First-principles data

Crystal & Case & Theory & Remark & O K-edge onset energy (σ = 0.25 Mb) [eV] & Centroid energy of the O K-edge absorption spectrum between 528 and 548 eV [eV] & Location of the 1st of 4 maxima in the O K-edge absorption cross-section [eV] & Position of the 2nd of 4 oxygen K-edge absorption peaks [eV] & Position of the 3rd of 4 oxygen K-edge X-ray absorption peaks [eV] & O K-edge XAS peak position (4th of 4 peaks) [eV] \\
\hline
amorphous In-Zn oxide (In:Zn = 5:1) & O atom (neighbours In at 2.10 Å (which has 6 O), In at 2.19 Å (6 O), In at 2.29 Å (6 O), In at 2.39 Å (6 O)), defect-free, quenched sample 6, 1 eV broadening, energy scale calibrated to ZnO's measured peak & r2SCAN with half a core hole & such values missed their lab check; a learned potential made the glass & 531.03 & 538.18 & 532.9 & 535.6 & 538.3 & 543.7 \\